SrS₂O₆ [R3], atomically thin sheet, 2 ML; N12-SX; E_vac − E_CBM 1.61 eV
Ca₄Ta₄SO₁₃ [Pmm2], middle pair; vdW-DF3-opt2; calculated widest band gap in the vicinity of the Fermi level 1.470 eV; calculated electronic gap between occupied and empty levels 1.470 eV
BaGa(100) slab [I4/mmm], thickness t = 3.7 Å; r2SCAN meta-GGA; calculated Eg 0.00 eV
InAl₂NAs₂(112̄0) slab [P3m1], thickness t = 5.8 Å; HSE06 hybrid DFT; calculated smallest valence-to-conduction band gap at the same k-point 1.574 eV
Sc₄Pt₃Ga [R3̄m]; r2SCAN meta-GGA; lattice constant a 4.662 Å; c 22.96 Å
Ba2ThCu2Se5 [C2/m], (010) surface, 8.4 Å film; r2SCAN+D3(BJ)-ATM; ionisation energy 4.17 eV
ordered LaFeGe₀.₅Si₀.₅ [P4mm], point defect V_Ge⁰, 24-atom supercell; vdW-DF-C09; density of states within about 0.4 eV of the Fermi energy 1.063 states/eV per atom
Zr₃Ir(101) slab [I4̄2m], thickness t = 12.5 Å; DFT (PBEsol); γ_surf 1.93 J/m^2
A15 V₃Al, point defect Ti_Al, substitution level 1/8; DFT (PBEsol); density of states within about 0.4 eV of the Fermi energy 1.394 states/eV per atom; max. atomic spin moment ms 0.000 Bohr magnetons
Ag4Al5 [C2/m], neutral Al vacancy (next to 6 Ag and 6 Al), 27-atom cell, Ag-rich; PET-OMat-S (machine-learned potential); ΔEf 0.41 eV
MgNiP2O7 [C2], N substituting for O (site 1 of 4), 1 in 21; WC; total magnetic moment per cell 7 Bohr magnetons; max. atomic spin moment ms 1.680 Bohr magnetons
VRhSb [F-43m], neutral V vacancy, 24-atom cell; optPBE-vdW; density of states within about 0.4 eV of the Fermi energy 0.766 states/eV per atom; spin polarization P close to the Fermi level 55.20 %; total magnetic moment per cell 2.996 Bohr magnetons; max. atomic spin moment ms 0.615 Bohr magnetons